First-principles data

formula & case & functional & remark & thermochemical threshold Eth(0 K) [eV] \\
\hline
gas-phase electron-impact dissociative ionization e + AlH(NiPr₂) → AlH⁺ + NiPr₂ + 2e & - & r2SCAN-D4//ωB97X-D3(BJ) & not checked against measurements & 10.56 \\
electron-induced fragmentation of gas-phase CuI into I⁺, a neutral copper atom and 2 outgoing electrons & - & PBE0-D3(BJ)//ωB97X-D3(BJ) & not checked against measurements; includes a large, rough spin-orbit shift & 13.11 \\
dissociative ionization of gaseous GeF₂Cl into GeFCl + F⁺ + 2 e⁻ by electron impact & - & r2SCAN-D4//ωB97X-D3(BJ) & not checked against measurements & 20.75 \\
H⁺ + CH₂FCCH₂ + 2e⁻ channel in electron ionization of gaseous CH₂FCH=CH₂ & parent molecule: 3-fluoropropene & ωB97M-V//ωB97X-D3(BJ) & - & 18.10 \\